| formula | system | method | remark | log10 of the ratio of the uptake rate on W(110) to that on Si3N4 at 150 °C | log10 of the ratio of the uptake rate on W(110) to that on Si3N4 at 250 °C | log10 of the ratio of the uptake rate on W(110) to that on Si3N4 at 350 °C |
|---|---|---|---|---|---|---|
| bare W(110) surface versus an amorphous Si3N4 surface with 4.3 NH2 per nm² and 4.3 NH per nm² | initial uptake of SiH3(NSi2H6) with no inhibitor, precursor at 10 Pa | transition-state theory on optB88-vdW//r2SCAN+rVV10 (no better than guessing on published processes) | r2SCAN+rVV10 missed its lab check on sticking probabilities; first steps on ideal surfaces, not a film's selectivity; one patch of a glass that a learned potential made; the slab has a lower form; this approach missed its lab check on selectivity; uptake on Si3N4 may be too low; uptake on W(110) may be too high | 8.4 | 7.8 | 7.4 |